Computed values

Formula & Theory & Remark & ΔrE for separately adsorbed species [eV] \\
\hline
the reaction CH3* → CH2* + H* on Ru(10-15) & r2SCAN+rVV10//rev-vdW-DF2 & not checked against measurements & -0.19 \\